First-principles data

Crystal  Space group  Case  Method  Remark  Isotropic ²⁹Si hyperfine parameter A_iso [MHz]  ²⁹Si anisotropic HFCC A_aniso (A∥ = A_iso + 2A_aniso) [MHz]
diamond cubic Si  Fd-3m  Ge on Si's site next to S on Si's site, charge +1, spin 1/2, about C3v symmetry, nucleus: Si with 4 Si at 2.35 to 2.36 Å, 3.65 Å from the atom with the most spin, mean of 3 alike  r2SCAN on HSE06 geometries  the isotropic part lacks core polarization  -24.1  -1.70
4H-SiC  -  carbon-on-silicon antisite complexed with substitutional sulfur on the carbon site (CSi–SC), 4H polytype, charge +1, spin 1/2, on the hexagonal site of C and the quasi-cubic site of Si, about Cs symmetry, nucleus: Si with 4 C at 1.87 to 1.95 Å, 3.06 Å from the atom with the most spin, mean of 2 alike  PBEsol on HSE06 geometries  the isotropic part lacks core polarization  -21.3  -1.70